First-principles data

compound & space group & method & remark & energy of mixing from Ti and Co in the P63/mmc structure [meV/atom] \\
\hline
TiCo & R-3m & GGA-PBE & doubtful: the cell and its end members may not have kept one structure & -350.9 \\